Formula & Case & Method & Remark & Outward E_kin of O after escape (estimate for 12.07 eV recoil) [eV] & Outward E_kin of O after escape (estimate for 12.61 eV recoil) [eV] & Outward E_kin of O after escape (estimate for 13.67 eV recoil) [eV] \\
\hline
α-cristobalite SiO2(101) with 4.9 single silanols per nm² & recoil ejection of O from the surface, O knocked outward at 0° to the surface normal, starting 1.50 Å below the highest atom, 2 O-Si bonds to the substrate, 1.63 nm² supercell at 0 K & r2SCAN molecular dynamics & not checked against measurements & 0.19 & 1.24 & 2.81 \\